Simulation summary

1. wurtzite AlN in P63mc, B on Al's site next to O on N's site, charge -1, C1 but nearly Cs symmetry: r2SCAN mean distance from B to 3 N neighbours (for the defect's B) 1.677 Å, mean distance from O to 3 Al neighbours (for the defect's O) 1.824 Å, net spin moment 0 μB